Calculated properties

reduced-density amorphous InGaZnO$_4$ (ρ = 5.24 g cm⁻³), Zn atom (neighbours O at 1.91, 1.94 and 1.95 Å; nearest metal Ga at 3.02 Å; 3.47 Å from the defect) at interstitial H (charge +1; as a hydroxyl; nearest metals Zn at 2.6 Å, Zn at 2.6 Å, In at 2.8 Å, In at 2.9 Å and Ga at 3.2 Å) by r2SCAN (remark: such values missed their lab check; a learned potential made the glass) => C_Q(⁶⁷Zn) 46.4 MHz, electric field gradient asymmetry parameter 0.40
amorphous GaZnO_x (Ga/Zn = 1/2), Zn atom (bonded to 3 O; to 4 O without the defect; 1.52 Å from the defect) at an O vacancy (charge 0; the missing O was bonded to 1 Ga and 3 Zn; nearest metals Zn at 1.5 Å, Ga at 1.7 Å, Zn at 2.0 Å, Zn at 3.1 Å and Zn at 3.2 Å) by LAK on r2SCAN geometries (remark: such values missed their lab check; a learned potential made the glass) => C_Q(⁶⁷Zn) 35.0 MHz
amorphous In-Ga-Zn oxide (In:Ga:Zn = 1:1:4), Zn atom (bonded to 4 O at 1.89 to 1.98 Å), defect-free, quenched sample 3 by LAK on r2SCAN geometries (remark: such values missed their lab check; a learned potential made the glass) => C_Q(⁶⁷Zn) -13.4 MHz
amorphous GaZnO_x (Ga/Zn = 1/5), Zn atom (bonded to 4 O at 1.96 to 2.00 Å), no defects, quench #2 by r2SCAN with semicore states (remark: such values missed their lab check; a learned potential made the glass) => C_Q(⁶⁷Zn) -15.4 MHz